HSE06 hybrid DFT predicts that a substitutional vanadium impurity at the Mg site in magnesium oxide (MgO) has a shortest V–O bond length, q = +3 of 1.89 Å, a vanadium displacement from the lattice site in the +3 charge state of 0.00 Å, a shortest V–O bond length, q = +2 of 1.90 Å, a vanadium displacement from the lattice site in the +2 charge state of 0.00 Å, a shortest V–O bond length, q = +1 of 2.03 Å and a vanadium displacement from the lattice site in the +1 charge state of 0.00 Å.
HSE06 hybrid DFT gives a substitutional vanadium impurity at the Zr site in monoclinic zirconium dioxide in P2₁/c a shortest V–O bond length, q = +1 of 1.69 Å, a vanadium displacement from the lattice site in the +1 charge state of 0.23 Å, a shortest V–O bond length, q = 0 of 1.81 Å, a vanadium displacement from the lattice site in the 0 charge state of 0.17 Å, a shortest V–O bond length, q = -1 of 2.02 Å and a vanadium displacement from the lattice site in the -1 charge state of 0.07 Å.
DD-RSH-CAM predicts that a substitutional vanadium impurity at the Zn site in zinc oxide (ZnO) has a shortest V–O bond length, q = +3 of 1.69 Å, a vanadium displacement from the lattice site in the +3 charge state of 0.01 Å, a shortest V–O bond length, q = +2 of 1.78 Å, a vanadium displacement from the lattice site in the +2 charge state of 0.02 Å, a shortest V–O bond length, q = +1 of 1.90 Å and a vanadium displacement from the lattice site in the +1 charge state of 0.02 Å.
HSE06 hybrid DFT gives vanadium (V, which isn't a vacancy) on Ta's site in B-Ta2O5 in C2/c a shortest V–O bond length, q = -2 of 1.88 Å, a vanadium displacement from the lattice site in the -2 charge state of 0.10 Å, a shortest V–O bond length, q = -3 of 1.99 Å and a vanadium displacement from the lattice site in the -3 charge state of 0.13 Å.
DD-RSH-CAM gives vanadium (V, which isn't a vacancy) on Hf's site in HfO2 in Pca21 a shortest V–O bond length, q = -2 of 2.10 Å, a vanadium displacement from the lattice site in the -2 charge state of 0.22 Å, a shortest V–O bond length, q = -3 of 2.10 Å and a vanadium displacement from the lattice site in the -3 charge state of 0.22 Å.
r2SCAN meta-GGA gives a substitutional vanadium impurity at the Sn site in tetragonal rutile tin dioxide a shortest V–O bond length, q = 0 of 1.96 Å and a vanadium displacement from the lattice site in the 0 charge state of 0.00 Å.